| Compound | Space group | System | Theory | Remark | E_vac − EF [eV] | measured |
|---|---|---|---|---|---|---|
| PbSi5 (11-20) surface | P3m1 | 6.0 Å thick layer | DFT-PBEsol | - | 4.7 | - |
| MgFeClI3 | - | sheet | DFT-PBEsol | - | 5.0 | - |
| Janus PtSSe | P3m1 | sheet, 5 layers | DFT (LDA) | doubtful | 5.8 | - |
| Au2Cu5 (100) surface | C2/m | 13.1 Å thick layer | DFT-PBE | - | 4.7 | - |
| TaNiAl2 (100) surface | I-4m2 | 5.6 Å thick layer | DFT (LDA) | - | 4.6 | - |
| SnO2 | - | (110) film, about 7 Å thick, with Nb for the outermost Sn | DFT-PBE | - | 5.9 | - |
| Mo3CrN4 | P-6m2 | (11-20) surface, 7.0 Å film | DFT-PBE | doubtful | 4.2 | - |
| WP2 | Cmc21 | (010) surface, 22.3 Å film | DFT-PBEsol | - | 4.9 | - |
| BaIn4 (100) surface | I4/mmm | 9.9 Å thick layer | DFT-PBE | - | 3.8 | - |
| TaSiC2 (10-10) surface | P6_3mc | 8.3 Å thick layer | DFT-PBE | - | 4.8 | - |
| Au2InGa2 | - | (0001)-oriented film, ~13 Å thick, indexed on the ordered crystal's axes, outermost Ga replaced by Ge | DFT-PBEsol | - | 4.3 | - |
| TaVP2 | Imm2 | (100) surface, 6.4 Å film | DFT-PBE | - | 4.8 | - |
| InGaAlSb3 | Imm2 | (100) surface, 6.6 Å film | DFT-PBEsol | doubtful | 4.6 | - |
| TiMo3N2 (100) surface | Imm2 | 8.5 Å thick layer | DFT-PBE | - | 3.8 | - |
| TaNbC2 (11-20) surface | R-3m | 7.9 Å thick layer | DFT-PBE | - | 3.9 | - |
| iron(II) sulfide (FeS) | - | 2D form | DFT (LDA) | - | 5.0 | - |
| ZrSi2 | Fddd | (001) surface, 8.9 Å film | DFT-PBE | - | 3.3 | ZrSi2 (Cmcm): work function 3.95 eV |
| B1 indium nitride (110) surface | - | 9.8 Å thick layer | revPBE+D3(BJ) | - | 4.3 | - |
| MoCrO4 | Cmmm | (100) surface, 13.0 Å film | DFT-PBE | not the ground state | 5.7 | - |
| scandium nitride (ScN) | - | (110)-oriented film, ca. 10 Å thick, outermost scandium exchanged for titanium | DFT-PBEsol | - | 3.7 | - |
| TaVRu2 (110) surface | P4/mmm | 8.3 Å thick layer | DFT-PBEsol | - | 4.8 | - |
| hcp manganese (0001) surface | - | 16.1 Å thick layer | DFT-r2SCAN | doubtful | 5.0 | Mn (I-43m): work function 4.1 eV (photoelectric) |
| niobium carbide (NbC) | - | (001)-oriented film, slab thickness of about 11 Å | DFT-PBEsol | - | 3.8 | - |
| TiVSi4 (110) surface | F222 | 6.1 Å thick layer | DFT-PBE | - | 4.2 | - |